Computed values

Q: What does MACE-MPA-0 (machine-learned potential) give for tetragonal CuRh4 (I4/mmm)?
A: The bulk modulus is 221 GPa.

Task: estimate the r2SCAN result for MoCr5AlGa (Pmm2) (1 + 1 superlattice).
Answer: mean distance from Al to its 12 nearest neighbours 2.586 Å

Q: What does PBEsol give for monoclinic Sn2Cu2Ca (C2/m)?
A: The density of states within about 0.4 eV of the Fermi level is 0.359 states/eV per atom.

Q: What does PBEsol give for monoclinic KRbO2 (C2/m) (SL with (m, n) = (2, 2))?
A: The bulk modulus is 34 GPa.

Task: estimate the PBEsol result for rhombohedral Pb2Cs2AsP (R3m) (SL with (m, n) = (2, 2)).
Answer: formation energy -0.30 eV per atom

Q: What does HSEsol give for a freestanding sheet of FeCl2 (2L, θ = 0°, Cl aligned over a deeper Cl atom)?
A: The magnetic moment is 1.33 μB per atom.

Q: What does TPSS give for ThSnS3 (P21/m) (remark: doubtful: it includes the strain energy of another functional's geometry)?
A: The formation energy is -1.41 eV per atom.

Task: estimate the MACE-MPA-0 (machine-learned potential) result for orthorhombic BiPbSnSbO4Cl2 (Amm2) (SL with (m, n) = (1, 1)).
Answer: bulk modulus 36 GPa

Q: What does SevenNet-0 (machine-learned potential) give for Fe3CuBi2Sb2Te4 (Pm) (1 + 1 superlattice) (remark: not the ground state; doubtful: it relaxed to a cell whose proportions differ from the given one's by over 8%)?
A: The bulk modulus is 29 GPa.

Task: estimate the PBEsol result for rhombohedral CoSr2Ge (R3m).
Answer: volume 29.8 Å³ per atom

Task: estimate the PBEsol result for orthorhombic AgCdZn4NiFe (Pmmm) (SL with (m, n) = (1, 1)).
Answer: volume 13.9 Å³ per atom

Q: What does HSE06 give for TaRuGe (Pnma)?
A: The density of states within about 0.4 eV of the Fermi level is 0.440 states/eV per atom.